Calculated properties

DFT-r2SCAN run on Mg2ZnO3 (space group Cc), +2.4% biaxial strain in the (001) plane finished: energy relative to the unstrained structure = 10.88 meV atom⁻¹, mean in-plane stress (negative in compression) = 5.986 GPa